DFT results

With DFT (PBEsol), we obtain for Ta5WCo4 in P4/mmm (at 3 GPa) a DOS within ~0.2 eV of EF of 1.053 states/eV per atom.
With r2SCAN meta-GGA, we obtain for Zr2WRu3Si3 in Amm2 ((001) plane strained biaxially by -1.5%) a largest Si–ligand distance in the first coordination shell of 2.766 Å and an out-of-plane strain ε⊥ for the (001) orientation of 1.343 %.
With HSE06 hybrid DFT, we obtain for AgSc4AlSe8 in P-42m (-1.2% [100] uniaxial strain) a calculated bandgap energy of 2.58 eV.
With r2SCAN meta-GGA, we obtain for Ca3As2 in P63/mmc a hole effective mass (harmonic mean over directions) of 1.511 m₀ and a median energy of optical excitations of 4.231 eV.
Calculations on Zn2MoO4 in C2/c (+2.4% [010] uniaxial strain, lateral dimensions fixed) with HSE06 hybrid DFT yield a calculated minimum direct band gap of 1.203 eV.
With DFT (PBEsol), we obtain for Sr4As2ClBr in P-1 (at p = 3 GPa) a volume per atom of 28.4 Å³ per atom.
With r2SCAN+D3(BJ), we obtain for TiSn3SSe7 in P3m1 (at 1 GPa) a volume per atom of 24.1 Å³ per atom.
Calculations on LuHBrI in P-3m1 with r2SCAN+D3(BJ) yield a mass density of 6.847 g cm⁻³, an average nearest-neighbour interatomic distance of 2.581 Å, an a-axis length of 3.820 Å, a c-axis length of 14.69 Å and a mean Lu-site bond distance (CN = 3) of 2.206 Å.
With PET-OMat-S (machine-learned potential), we obtain for ZrAgGe2 in P4/nmm a polycrystalline shear modulus in the Voigt-Reuss-Hill approximation of 48.57 GPa, a Young's modulus (Voigt–Reuss–Hill average) of 124.8 GPa, an elastic stiffness constant C11 of 148.5 GPa, an elastic stiffness constant C12 of 92.76 GPa, an elastic stiffness constant C13 of 66.35 GPa and an elastic stiffness constant C33 of 130.4 GPa.
With HSE06 hybrid DFT, we obtain for KRb5Ag2Br4 in C2/m (-2.25% [100] uniaxial strain) a calculated minimum direct band gap of 2.280 eV, a ΔE vs. the undeformed cell of 0.756 meV/atom and a σ_uniaxial (tensile > 0) of -0.240 GPa.
With DFT-LDA, we obtain for 2H-WSe2 in P63/mmc (+1.12% shear strain between [1-100] and [11-20]) (remark: doubtful) an electron band mass of 0.45 m₀.
With GW (G0W0 from r2SCAN), we obtain for Sc3In3WO12 in R3 a calculated minimum direct band gap of 4.818 eV.
With MACE-MPA-0 (machine-learned potential), we obtain for YMn2Co2 in I4/mmm (remark: not the ground state) an elastic stiffness constant C44 of 53.73 GPa, a ν_VRH of 0.274, a speed of sound (longitudinal, polycrystalline) of 4.481 km/s, an isotropic aggregate VS of 2.498 km/s and a Debye temperature ΘD from the average sound velocity of 331.8 K.
Calculations on rhombohedral S with DSH yield a calculated minimum direct band gap of 4.355 eV.
With r2SCAN meta-GGA, we obtain for Ta2FeIr3 in Cmmm (in the V2FeIr3 lattice) a B0 of 437 GPa.
With AM05, we obtain for SrMg2As2O8 in R-3 (remark: doubtful: it includes the strain energy of another functional's geometry) a ΔEf of -1.99 eV atom⁻¹.
Calculations on TaTi2 in Fd-3m with r2SCAN meta-GGA yield a B0 of 139 GPa.
Calculations on an isolated sheet of GeBiSbSe4 with rev-vdW-DF2 yield an ionization potential of 5.62 eV.
Calculations on Nb5Mo4 in P-3m1 with r2SCAN+SOC yield a DOS within ~0.2 eV of EF of 0.623 states/eV per atom.
Calculations on Y4PdCu2Zn in R-3m with WC yield a DOS within ~0.2 eV of EF of 0.622 states/eV per atom.
Calculations on Gd2S3-type Y2O3 in Pnma (at p = 5 GPa) with DFT (PBEsol) yield a calculated minimum direct band gap of 2.611 eV. Experimentally, Y2O3 (Ia-3) at ambient pressure has a band gap of 5.6 eV (approximate value).
Calculations on In4N2PSb in R3m with r2SCAN+rVV10 yield a DOS within ~0.2 eV of EF of 0.190 states/eV per atom.
With r2SCAN+D3(BJ), we obtain for Nb2CSe2 in R-3m (+2% biaxial strain in the (0001) plane, other dimensions held) an average nearest-neighbour interatomic distance of 2.411 Å, a shortest Se nearest-neighbour distance of 2.630 Å and a largest Se–ligand distance in the first coordination shell of 2.630 Å.
With HSE06 hybrid DFT, we obtain for PtRhNiAl3 in Pmmm a DOS within ~0.4 eV of EF of 0.270 states/eV per atom.